Relaxed structures from a DFT study of an O vacancy near the interface of Al2O3 on Al0.25Ga0.75N(0001)

They can include metastable forms and reference structures, such as a clean host or a free molecule. Learned potentials proposed many of the starting structures, and made any amorphous part.

A reaction's end (Al71Ga56H5N75O78, charge +1), relaxed in r2SCAN:
285
Lattice="11.4785 0 0 -0.4415 11.47 0 -0.3357 -0.4538 23.5157" pbc="T T T"
N 3.492 0.888 0.002
N 5.577 3.189 0.022
N 0.798 10.084 0.041
N 8.718 2.399 0.132
N 2.529 4.008 0.106
N 10.943 4.795 0.106
N 7.843 5.514 0.053
N 0.351 1.684 0.177
N 4.727 6.321 0.155
N 3.973 9.327 0.224
N 6.529 0.167 0.311
N 1.737 7.082 0.263
N 10.029 7.844 0.308
N 6.929 8.606 0.344
N 9.091 10.91 0.29
Al 5.169 1.471 0.725
Ga 2.178 2.184 0.712
Ga 10.471 3.005 0.742
Ga 7.351 3.723 0.679
Ga 4.319 4.48 0.745
Ga 2.565 10.623 0.741
Ga 1.217 5.255 0.798
Ga 9.574 6 0.815
Ga 6.53 6.73 0.837
Al 3.487 7.58 0.831
Ga 0.354 8.348 0.841
Ga 10.947 11.342 0.778
Al 8.279 0.722 0.871
Al 5.644 9.866 0.914
Ga 8.712 9.107 0.956
N 8.237 0.683 2.748
N 5.169 1.401 2.664
N 2.15 2.171 2.684
N 10.51 2.971 2.693
N 7.396 3.732 2.674
N 4.312 4.502 2.704
N 1.235 5.306 2.747
N 3.397 7.564 2.717
N 2.549 10.668 2.701
N 10.94 11.373 2.723
N 9.608 6.017 2.762
N 6.517 6.793 2.763
N 0.389 8.306 2.779
N 8.733 9.096 2.85
N 5.648 9.906 2.777
Al 3.439 0.934 3.327
Ga 0.362 1.699 3.343
Ga 8.732 2.478 3.35
Ga 5.633 3.204 3.313
Ga 2.546 3.978 3.333
Al 6.499 0.198 3.353
Ga 10.949 4.745 3.378
Ga 7.835 5.497 3.373
Ga 4.739 6.285 3.366
Al 1.68 7.046 3.367
Ga 10.075 7.803 3.4
Ga 6.948 8.585 3.418
Ga 3.855 9.366 3.359
Ga 0.802 10.119 3.384
Ga 9.165 10.905 3.406
N 6.521 0.186 5.246
N 3.404 0.897 5.244
N 0.312 1.722 5.301
N 8.783 2.479 5.306
N 5.643 3.219 5.269
N 2.544 3.978 5.285
N 10.928 4.706 5.335
N 7.812 5.544 5.318
N 4.791 6.317 5.314
N 1.665 7.038 5.265
N 10.037 7.837 5.341
N 3.834 9.388 5.302
N 0.824 10.129 5.33
N 6.988 8.564 5.362
N 9.172 10.845 5.35
Ga 8.285 0.686 5.932
Ga 5.172 1.435 5.901
Ga 2.097 2.193 5.938
Al 10.505 2.958 5.944
Ga 7.414 3.732 5.919
Ga 4.317 4.506 5.891
Ga 1.223 5.256 5.946
Ga 9.609 6.024 5.927
Al 6.529 6.807 5.913
Ga 3.424 7.582 5.921
Ga 0.351 8.329 5.938
Al 8.736 9.088 5.934
Ga 5.63 9.873 5.917
Al 2.547 10.636 5.924
Ga -0.087 -0.079 5.961
N 4.272 4.495 7.831
N 6.536 6.807 7.798
N 8.757 9.1 7.828
N 2.568 10.609 7.823
N -0.054 -0.05 7.918
N 8.288 0.708 7.887
N 5.162 1.448 7.85
N 2.06 2.23 7.917
N 10.5 2.904 7.855
N 7.441 3.699 7.87
N 1.254 5.226 7.921
N 9.621 6.012 7.866
N 3.433 7.624 7.87
N 0.352 8.318 7.885
N 5.586 9.877 7.864
Ga 5.631 3.237 8.441
Ga 4.76 6.3 8.413
Ga 6.965 8.618 8.438
Ga 6.504 0.195 8.501
Ga 3.398 0.924 8.508
Al 0.334 1.69 8.54
Al 8.752 2.45 8.466
Al 2.574 3.971 8.477
Ga 10.911 4.718 8.505
Ga 7.843 5.522 8.468
Ga 1.679 7.052 8.508
Ga 10.061 7.794 8.506
Al 3.856 9.38 8.471
Ga 0.811 10.097 8.537
Ga 9.198 10.886 8.501
N 4.769 6.279 10.332
N 8.78 2.468 10.352
N 5.609 3.272 10.379
N 2.655 3.982 10.39
N 7.816 5.534 10.417
N 6.943 8.695 10.373
N 3.857 9.415 10.37
N 9.218 10.886 10.449
N 6.464 0.206 10.464
N 3.373 0.892 10.48
N 0.307 1.683 10.492
N 10.88 4.695 10.478
N 1.693 7.028 10.485
N 10.066 7.76 10.455
N 0.854 10.047 10.504
Ga 7.41 3.715 10.922
Ga 1.237 5.199 10.895
Ga 5.128 1.516 11.029
Al 10.463 2.93 11.045
Al 4.387 4.563 10.983
Ga 6.506 6.862 10.951
Ga 3.496 7.596 10.972
Ga 8.751 9.108 10.996
Al 5.601 9.906 10.98
Ga 8.282 0.685 11.066
Ga 2.089 2.23 11.06
Ga 0.343 8.259 11.144
Al 2.557 10.603 11.112
Ga -0.056 -0.181 11.182
Ga 9.545 6.008 11.167
H 8.311 0.694 12.601
O 4.744 4.762 12.745
O 1.157 4.989 12.73
O 6.601 7.328 12.723
O 5.353 9.892 12.723
O 7.348 3.372 12.763
O 3.867 7.464 12.779
O 9.07 8.962 12.823
O 4.745 2.026 12.856
O 10.416 2.973 12.875
O 2.603 10.798 12.912
O 1.879 2.422 12.987
O 9.013 6.106 13.006
O -0.237 10.731 12.991
O 0.234 7.883 13.055
Al 8.161 7.642 13.545
Al 5.7 3.395 13.624
Al 8.775 2.845 13.75
Al 0.528 3.545 13.665
Al 5.32 8.272 13.679
Al 3.978 6.015 13.804
Al 0.833 6.376 13.785
Al 4.187 10.724 13.81
Al 10.58 9.204 13.933
Al 3.327 2.177 13.985
Al 1.149 11.171 14.188
O 8.687 1.279 14.635
O -0.365 5.381 14.625
O 2.397 6.169 14.67
O 5.538 0.392 14.817
O 4.14 3.564 14.841
Al 9.331 5.7 14.788
O 6.966 8.544 14.754
O 4.239 9.294 14.844
O 5.097 6.758 14.917
O 3.084 0.717 15.012
O 9.578 7.598 15.001
O 0.431 0.811 15.052
O 6.675 2.907 15.101
O 9.038 3.943 15.065
O 0.769 9.668 15.133
O 9.484 10.184 15.121
Al 10.165 0.439 15.259
Al 7.038 1.08 15.436
O 0.854 3.357 15.406
O 7.527 5.836 15.523
Al 8.008 9.527 15.833
Al 6.506 7.215 15.986
Al 7.505 4.127 16.183
Al 4.496 0.757 16.345
Al -0.122 4.731 16.336
Al 2.346 6.342 16.437
O 7.261 10.989 16.399
Al 0.548 1.922 16.549
Al 4.016 9.034 16.524
Al 4.359 3.872 16.583
O 10.311 1.252 16.796
O 9.74 5.693 16.844
O 2.514 8.094 16.753
Al 0.996 9.126 16.779
O 0.747 6.103 16.936
Al 9.644 7.475 16.903
O 6.139 1.316 17.05
O 7.973 8.166 17.004
O 3.814 2.279 17.126
O 5.937 4.431 17.233
O 5.305 7.952 17.201
O 3.296 5.135 17.316
O 10.822 8.763 17.308
O 3.937 10.655 17.288
O -0.227 3.391 17.551
O 8.477 3.687 17.684
Al 7.157 0.255 17.922
O 1.501 1.322 18.001
Al 9.601 2.365 17.951
O 1.582 9.806 18.38
Al 9.086 5.235 18.55
O 8.476 1.074 18.646
Al 3.253 2.238 18.799
O 9.729 7.143 18.891
Al 5.025 7.582 18.887
Al 5.904 4.535 19.047
Al 10.28 9.165 18.99
Al 1.506 -0.087 19.107
O 5.9 10.616 19.056
O 2.093 3.593 19.208
Al 2.93 5.21 19.238
O 8.669 9.958 19.198
Al 4.068 10.584 19.194
O -0.648 10.895 19.195
Al 0.266 3.351 19.331
O 4.683 5.943 19.335
O 3.767 8.734 19.284
O 1.706 6.562 19.373
O 3.4 0.537 19.463
O 10.538 2.048 19.495
O 4.77 3.212 19.519
O 10.642 4.84 19.489
H 6.548 7.961 19.465
Al 1.952 8.362 19.531
Al 9.835 0.374 19.558
O 7.527 5.173 19.562
Al 7.099 9.501 19.641
Al -0.17 6.561 19.689
O 0.141 8.42 19.977
O 1.589 -0.351 21.013
O 6.691 1.976 21.192
O 0.54 3.526 21.213
O 3.06 5.048 21.161
O 4.004 10.555 21.172
O 9.226 0.482 21.266
O 2.091 8.587 21.343
O 3.397 2.211 21.419
Al 5.212 2.846 21.411
O 5.805 4.665 21.398
O 7.189 9.531 21.405
Al 3.183 0.386 21.541
O 8.912 3.764 21.455
Al 7.583 5.047 21.507
O 10.79 6.275 21.45
O 4.977 7.606 21.495
O 7.956 6.89 21.563
O 9.993 9.181 21.589
Al 0.487 9.507 21.618
Al 2.235 3.566 21.742
Al 10.58 4.452 21.709
Al 8.307 2.024 21.751
Al 4.503 5.826 21.797
Al 3.716 8.947 21.876
Al 9.615 7.456 21.996
Al 8.7 10.351 21.985
Al 6.65 7.987 22.063
H 0.015 1.216 22.67
H 6.193 -0.302 22.8
H 1.37 6.647 22.757

A reaction's end (Al71Ga56H5N75O78, charge +1), relaxed in r2SCAN:
285
Lattice="11.4785 0 0 -0.4415 11.47 0 -0.3357 -0.4538 23.5157" pbc="T T T"
N 3.478 0.908 0
N 5.576 3.208 0.041
N 0.788 10.101 0.041
N 8.7 2.429 0.138
N 2.522 4.02 0.099
N 10.915 4.812 0.11
N 0.335 1.703 0.182
N 4.717 6.321 0.2
N 3.951 9.337 0.229
N 6.521 0.182 0.305
N 1.717 7.092 0.263
N 10.015 7.85 0.317
N 6.917 8.602 0.301
N 9.088 10.923 0.28
N 7.806 5.524 0.472
Al 5.153 1.479 0.721
Ga 2.167 2.196 0.71
Ga 2.555 10.639 0.738
Ga 10.46 3.016 0.759
Ga 7.309 3.657 0.797
Ga 4.306 4.482 0.77
Ga 1.212 5.261 0.796
Al 3.462 7.593 0.838
Ga 0.346 8.374 0.844
Ga 10.936 11.353 0.777
Al 8.275 0.726 0.864
Ga 9.635 6.039 0.911
Ga 8.686 9.125 0.944
Al 5.635 9.875 0.892
Ga 6.442 6.83 0.958
N 8.23 0.692 2.744
N 5.157 1.41 2.665
N 2.139 2.181 2.685
N 10.498 2.982 2.705
N 4.303 4.509 2.728
N 1.223 5.313 2.747
N 3.38 7.572 2.726
N 2.539 10.679 2.702
N 10.931 11.382 2.725
N 7.381 3.72 2.753
N 9.612 6.031 2.828
N 0.376 8.318 2.782
N 8.718 9.105 2.844
N 5.642 9.914 2.765
N 6.489 6.825 2.853
Al 6.49 0.206 3.349
Al 3.428 0.941 3.329
Ga 0.355 1.705 3.348
Ga 2.533 3.984 3.344
Ga 8.73 2.47 3.384
Ga 5.608 3.201 3.352
Ga 10.95 4.747 3.41
Ga 7.821 5.509 3.408
Ga 4.707 6.294 3.405
Al 1.665 7.056 3.374
Ga 10.067 7.83 3.426
Ga 3.848 9.378 3.358
Ga 0.795 10.131 3.386
Ga 9.157 10.912 3.406
Ga 6.939 8.619 3.455
N 6.515 0.192 5.244
N 3.396 0.902 5.244
N 0.305 1.727 5.303
N 8.78 2.479 5.329
N 5.63 3.222 5.297
N 2.534 3.984 5.292
N 7.804 5.551 5.343
N 4.774 6.321 5.341
N 1.653 7.043 5.269
N 3.829 9.395 5.301
N 0.817 10.135 5.331
N 10.924 4.708 5.356
N 10.028 7.85 5.359
N 6.982 8.58 5.387
N 9.165 10.85 5.35
Ga 8.277 0.685 5.942
Ga 5.164 1.434 5.911
Ga 2.09 2.196 5.942
Ga 7.407 3.735 5.934
Ga 4.304 4.51 5.91
Ga 9.604 6.032 5.94
Al 6.519 6.817 5.927
Ga 3.412 7.593 5.932
Ga 0.345 8.338 5.947
Ga 5.619 9.884 5.93
Al 2.54 10.641 5.925
Ga 11.384 -0.074 5.964
Al 10.502 2.96 5.96
Ga 1.219 5.263 5.96
Al 8.73 9.1 5.954
N 4.267 4.498 7.84
N 6.53 6.813 7.807
N 8.752 9.106 7.841
N 2.563 10.61 7.821
N -0.06 -0.048 7.917
N 8.284 0.708 7.892
N 5.158 1.446 7.856
N 2.056 2.23 7.916
N 10.5 2.906 7.863
N 7.438 3.701 7.879
N 1.252 5.23 7.928
N 9.619 6.016 7.874
N 3.427 7.63 7.875
N 0.348 8.321 7.889
N 5.579 9.882 7.87
Ga 5.626 3.236 8.442
Ga 4.754 6.304 8.418
Ga 6.959 8.624 8.449
Ga 6.502 0.195 8.51
Ga 3.392 0.923 8.508
Al 0.332 1.689 8.543
Al 8.751 2.451 8.468
Al 2.571 3.969 8.48
Ga 10.909 4.722 8.511
Ga 7.838 5.528 8.472
Ga 1.676 7.057 8.513
Ga 10.058 7.799 8.513
Al 3.851 9.384 8.477
Ga 0.806 10.1 8.54
Ga 9.195 10.891 8.511
N 8.785 2.468 10.347
N 4.766 6.279 10.334
N 5.607 3.267 10.374
N 2.657 3.975 10.384
N 7.815 5.537 10.416
N 6.938 8.698 10.379
N 3.856 9.415 10.37
N 6.468 0.202 10.469
N 3.37 0.886 10.474
N 0.307 1.678 10.486
N 10.884 4.697 10.481
N 1.695 7.03 10.48
N 10.065 7.763 10.454
N 0.851 10.047 10.502
N 9.215 10.888 10.454
Ga 7.41 3.716 10.907
Ga 1.245 5.199 10.885
Ga 5.128 1.507 11.017
Al 10.468 2.928 11.039
Al 4.386 4.559 10.977
Ga 6.503 6.862 10.954
Ga 3.495 7.598 10.973
Ga 8.748 9.109 10.999
Al 5.597 9.905 10.995
Ga 8.284 0.69 11.068
Ga 2.087 2.224 11.054
Ga 0.343 8.258 11.142
Al 2.554 10.598 11.11
Ga -0.058 -0.183 11.188
Ga 9.546 6.011 11.163
H 8.323 0.718 12.604
O 7.347 3.354 12.734
O 4.755 4.751 12.736
O 1.216 4.985 12.716
O 6.596 7.331 12.721
O 5.337 9.895 12.734
O 4.746 1.993 12.836
O 3.867 7.467 12.777
O 9.066 8.959 12.819
O 10.43 2.964 12.863
O 2.594 10.78 12.904
O 1.874 2.401 12.974
O 9.017 6.111 12.993
O 0.25 7.87 13.04
O -0.245 10.719 12.992
Al 8.155 7.64 13.542
Al 5.699 3.364 13.594
Al 8.776 2.819 13.719
Al 0.539 3.559 13.653
Al 5.318 8.279 13.692
Al 3.998 6.015 13.789
Al 0.874 6.374 13.768
Al 4.169 10.724 13.837
Al 10.575 9.175 13.941
Al 3.324 2.131 13.958
Al 1.152 11.139 14.176
O 8.711 1.271 14.637
O -0.325 5.337 14.571
O 2.426 6.165 14.67
O 6.972 8.553 14.746
O 5.562 0.379 14.822
O 4.123 3.518 14.797
Al 9.37 5.696 14.758
O 5.114 6.752 14.903
O 4.237 9.289 14.867
O 3.116 0.669 14.991
O 9.036 3.948 15.003
O 9.639 7.605 14.959
O 0.464 0.792 15.061
O 6.69 2.881 15.051
O 0.767 9.64 15.117
O 9.484 10.183 15.119
Al 10.19 0.432 15.256
Al 7.058 1.071 15.442
O 0.894 3.342 15.393
O 7.555 5.856 15.507
Al 7.998 9.547 15.831
Al 6.513 7.222 15.991
Al 7.51 4.123 16.1
Al -0.058 4.728 16.297
Al 4.53 0.742 16.351
Al 2.382 6.361 16.436
O 7.269 11.002 16.422
Al 0.571 1.92 16.544
Al 4.303 3.845 16.517
Al 4.044 9.025 16.563
O 9.799 5.706 16.737
O 10.343 1.256 16.788
Al 9.677 7.499 16.846
O 2.521 8.106 16.763
Al 1.008 9.133 16.772
O 0.772 6.117 16.902
O 6.157 1.337 17.047
O 8.012 8.169 16.964
O 3.807 2.262 17.115
O 5.9 4.413 17.081
O 5.319 7.933 17.199
O 3.289 5.106 17.306
O 10.825 8.79 17.293
O 3.965 10.659 17.306
O -0.197 3.407 17.535
O 8.513 3.694 17.594
Al 9.619 2.37 17.928
Al 7.158 0.273 17.953
O 1.517 1.347 18.022
Al 9.154 5.257 18.382
O 1.571 9.825 18.367
O 8.489 1.113 18.632
Al 3.212 2.231 18.775
Al 5.811 4.604 18.831
O 9.733 7.104 18.817
Al 5.228 7.694 18.988
Al 10.258 9.208 18.962
Al 1.503 -0.084 19.112
O 5.92 10.713 19.13
O 2.101 3.613 19.24
Al 2.966 5.242 19.24
Al 4.11 10.587 19.222
O -0.662 10.926 19.184
Al 0.266 3.376 19.326
O 7.478 5.241 19.254
O 4.709 5.997 19.288
O 3.767 8.747 19.291
O 8.642 9.963 19.253
O 1.702 6.561 19.375
O 3.408 0.547 19.479
O 10.537 2.077 19.495
O 4.779 3.293 19.496
O 10.623 4.85 19.455
Al 1.969 8.37 19.508
Al 9.811 0.388 19.566
Al 7.032 9.37 19.614
Al -0.175 6.58 19.659
O 0.118 8.431 19.941
O 1.577 -0.336 21.013
Al 7.614 5.102 20.976
O 6.689 2.023 21.159
O 0.528 3.575 21.22
O 3.121 5.046 21.172
O 3.991 10.562 21.206
O 9.227 0.527 21.286
O 2.057 8.59 21.337
O 3.423 2.237 21.415
Al 5.221 2.899 21.358
O 8.844 3.871 21.431
O 10.778 6.293 21.428
O 7.214 9.536 21.436
Al 3.185 0.401 21.528
O 5.927 4.74 21.46
O 7.951 6.783 21.588
O 4.91 7.586 21.563
O 9.998 9.175 21.611
Al 0.471 9.513 21.605
Al 2.241 3.583 21.723
Al 10.563 4.493 21.713
Al 8.282 2.053 21.756
Al 4.534 5.833 21.845
Al 3.684 8.945 21.869
Al 9.607 7.456 22.006
Al 6.622 7.981 21.974
Al 8.694 10.363 21.959
H -0.007 1.233 22.675
H 6.185 -0.299 22.794
H 1.356 6.667 22.758
H 7.378 5.116 22.991

A reaction's end (Al71Ga56H5N75O78, charge +1), relaxed in HSE06:
285
Lattice="11.4785 0 0 -0.4415 11.47 0 -0.3357 -0.4538 23.5157" pbc="T T T"
N 3.491 0.888 0.004
N 5.575 3.19 0.03
N 0.797 10.085 0.046
N 8.718 2.398 0.14
N 2.529 4.007 0.105
N 10.944 4.794 0.112
N 7.841 5.513 0.06
N 0.352 1.684 0.187
N 4.725 6.321 0.161
N 3.971 9.328 0.225
N 6.527 0.167 0.318
N 1.736 7.083 0.271
N 10.029 7.844 0.312
N 6.927 8.606 0.346
N 9.09 10.91 0.291
Al 5.167 1.471 0.728
Ga 2.18 2.184 0.716
Ga 10.472 3.004 0.749
Ga 7.349 3.722 0.683
Ga 4.316 4.48 0.747
Ga 2.566 10.624 0.743
Ga 1.219 5.255 0.801
Ga 9.573 6 0.816
Ga 6.529 6.731 0.84
Al 3.486 7.581 0.836
Ga 0.354 8.348 0.845
Ga 10.946 11.342 0.783
Al 8.278 0.721 0.876
Al 5.643 9.866 0.918
Ga 8.71 9.108 0.957
N 5.167 1.402 2.667
N 2.15 2.172 2.688
N 10.51 2.971 2.698
N 7.395 3.732 2.678
N 4.311 4.503 2.707
N 3.397 7.566 2.722
N 2.547 10.669 2.703
N 10.939 11.372 2.728
N 8.238 0.683 2.753
N 1.235 5.305 2.75
N 9.607 6.017 2.764
N 6.515 6.793 2.766
N 0.388 8.308 2.783
N 5.646 9.904 2.781
N 8.732 9.096 2.851
Al 3.438 0.934 3.33
Ga 0.361 1.699 3.346
Ga 5.632 3.204 3.314
Ga 2.547 3.979 3.337
Al 6.498 0.198 3.352
Ga 8.73 2.478 3.351
Ga 10.947 4.747 3.38
Ga 7.833 5.498 3.374
Ga 4.739 6.286 3.368
Al 1.679 7.047 3.37
Ga 10.074 7.803 3.402
Ga 6.948 8.585 3.42
Ga 3.853 9.369 3.361
Ga 0.802 10.12 3.387
Ga 9.164 10.903 3.409
N 6.521 0.187 5.246
N 3.402 0.899 5.246
N 0.311 1.723 5.303
N 8.78 2.479 5.308
N 5.642 3.22 5.271
N 2.544 3.979 5.288
N 10.927 4.708 5.337
N 7.812 5.545 5.319
N 4.789 6.317 5.316
N 1.664 7.038 5.267
N 10.037 7.838 5.343
N 3.834 9.389 5.303
N 0.822 10.13 5.332
N 6.986 8.566 5.363
N 9.172 10.846 5.352
Ga 8.285 0.687 5.931
Ga 5.172 1.436 5.899
Ga 2.095 2.195 5.939
Al 10.503 2.959 5.943
Ga 7.412 3.733 5.919
Ga 4.316 4.507 5.893
Ga 1.223 5.255 5.946
Ga 9.606 6.025 5.929
Al 6.528 6.807 5.914
Ga 3.424 7.584 5.922
Ga 0.35 8.331 5.938
Al 8.735 9.089 5.935
Ga 5.629 9.874 5.916
Al 2.547 10.636 5.923
Ga -0.088 -0.077 5.963
N 5.16 1.45 7.849
N 4.271 4.497 7.832
N 6.534 6.808 7.799
N 8.755 9.102 7.829
N 2.567 10.611 7.822
N -0.055 -0.048 7.919
N 8.286 0.71 7.886
N 2.059 2.231 7.917
N 10.5 2.907 7.854
N 7.438 3.702 7.869
N 1.253 5.229 7.922
N 9.62 6.013 7.866
N 3.432 7.624 7.871
N 0.352 8.319 7.885
N 5.585 9.88 7.862
Ga 5.628 3.238 8.44
Ga 4.759 6.3 8.413
Ga 6.963 8.62 8.435
Ga 6.502 0.197 8.499
Ga 3.397 0.926 8.505
Al 0.332 1.693 8.539
Al 8.751 2.453 8.46
Al 2.572 3.973 8.477
Ga 10.91 4.719 8.503
Ga 7.842 5.524 8.466
Ga 1.679 7.054 8.508
Ga 10.06 7.796 8.503
Al 3.856 9.382 8.467
Ga 0.811 10.098 8.536
Ga 9.197 10.89 8.499
N 8.779 2.475 10.344
N 4.77 6.28 10.332
N 5.607 3.273 10.377
N 2.652 3.984 10.39
N 7.814 5.538 10.415
N 6.943 8.699 10.369
N 3.855 9.416 10.364
N 9.218 10.888 10.447
N 6.464 0.209 10.462
N 3.371 0.895 10.475
N 0.307 1.685 10.492
N 10.878 4.7 10.475
N 1.693 7.028 10.484
N 10.065 7.763 10.452
N 0.853 10.047 10.502
Ga 7.408 3.719 10.92
Ga 1.234 5.2 10.895
Ga 6.506 6.867 10.95
Ga 5.127 1.516 11.023
Al 10.46 2.935 11.039
Al 4.385 4.563 10.983
Ga 3.496 7.598 10.965
Ga 8.751 9.111 10.993
Al 5.598 9.909 10.976
Ga 8.285 0.693 11.053
Ga 2.089 2.231 11.056
Ga 0.342 8.258 11.141
Al 2.556 10.606 11.106
Ga -0.055 -0.179 11.177
Ga 9.541 6.012 11.163
H 8.325 0.729 12.595
O 1.143 4.984 12.729
O 6.606 7.343 12.718
O 5.345 9.9 12.718
O 4.749 2.02 12.849
O 7.343 3.373 12.758
O 4.734 4.758 12.751
O 3.876 7.471 12.77
O 9.077 8.964 12.82
O 10.412 2.974 12.87
O 2.601 10.8 12.905
O 1.886 2.422 12.987
O 9.011 6.115 13.004
O -0.231 10.732 12.989
O 0.236 7.88 13.053
Al 8.165 7.649 13.543
Al 5.698 3.385 13.625
Al 8.767 2.846 13.748
Al 0.526 3.536 13.658
Al 5.324 8.283 13.673
Al 3.986 6.031 13.795
Al 0.831 6.372 13.784
Al 4.18 10.731 13.811
Al 10.587 9.208 13.927
Al 3.336 2.162 13.979
Al 1.149 11.162 14.188
O 8.695 1.279 14.631
O -0.371 5.393 14.628
O 2.404 6.167 14.659
O 6.971 8.55 14.749
O 5.545 0.392 14.813
O 4.154 3.533 14.848
Al 9.327 5.706 14.785
O 4.243 9.3 14.841
O 5.103 6.773 14.907
O 3.099 0.7 15.002
O 9.568 7.601 15.002
O 0.441 0.804 15.061
O 6.69 2.903 15.094
O 9.035 3.952 15.056
O 0.766 9.66 15.132
O 9.493 10.187 15.114
Al 10.172 0.44 15.257
Al 7.046 1.076 15.43
O 0.829 3.353 15.399
O 7.525 5.839 15.535
Al 8.022 9.524 15.823
Al 6.511 7.225 15.978
Al 7.511 4.127 16.181
Al 4.508 0.749 16.341
Al -0.128 4.731 16.331
Al 2.35 6.33 16.428
O 7.275 10.988 16.388
Al 4.016 9.029 16.517
Al 0.545 1.923 16.552
Al 4.365 3.853 16.588
O 2.515 8.087 16.742
O 10.315 1.258 16.789
O 9.74 5.692 16.847
Al 0.994 9.112 16.775
O 0.754 6.093 16.926
Al 9.638 7.471 16.904
O 6.149 1.303 17.041
O 7.973 8.173 17.001
O 3.82 2.263 17.134
O 5.94 4.413 17.236
O 5.304 7.95 17.197
O 3.3 5.122 17.311
O 10.821 8.755 17.308
O 3.94 10.648 17.286
O -0.223 3.392 17.553
O 8.484 3.685 17.68
Al 7.167 0.243 17.911
Al 9.606 2.363 17.949
O 1.498 1.324 18.009
O 1.576 9.796 18.375
O 8.483 1.064 18.637
Al 9.088 5.227 18.55
Al 3.25 2.233 18.803
O 9.73 7.14 18.89
Al 5.019 7.582 18.881
Al 5.903 4.533 19.047
Al 10.283 9.163 18.99
O 5.903 10.612 19.049
Al 1.506 -0.094 19.104
O 2.095 3.59 19.216
Al 2.932 5.206 19.237
O 8.673 9.952 19.214
Al 4.069 10.578 19.189
O -0.649 10.893 19.195
Al 0.265 3.351 19.331
O 4.683 5.943 19.327
O 3.763 8.732 19.283
O 1.702 6.56 19.371
O 3.397 0.529 19.461
O 10.536 2.049 19.493
O 4.768 3.215 19.523
O 10.641 4.838 19.49
H 6.545 7.958 19.468
Al 1.947 8.359 19.533
Al 9.836 0.375 19.561
O 7.529 5.162 19.565
Al 7.099 9.502 19.647
Al -0.176 6.559 19.691
O 0.138 8.418 19.983
O 1.59 -0.356 21.011
O 6.692 1.992 21.202
O 0.54 3.53 21.213
O 3.064 5.047 21.16
O 4.001 10.551 21.169
O 9.221 0.483 21.268
O 2.089 8.586 21.343
O 3.398 2.206 21.418
Al 5.21 2.852 21.415
O 5.803 4.669 21.404
O 7.189 9.528 21.409
Al 3.182 0.381 21.539
O 8.914 3.764 21.467
Al 7.581 5.044 21.511
O 10.78 6.272 21.45
O 4.973 7.605 21.5
O 7.953 6.888 21.569
O 9.995 9.18 21.599
Al 0.487 9.507 21.622
Al 2.237 3.565 21.737
Al 10.579 4.452 21.715
Al 8.305 2.026 21.762
Al 4.502 5.825 21.805
Al 3.713 8.946 21.876
Al 9.612 7.455 22
Al 8.7 10.349 21.985
Al 6.648 7.984 22.065
H 0.014 1.216 22.683
H 6.192 -0.305 22.809
H 1.374 6.651 22.768
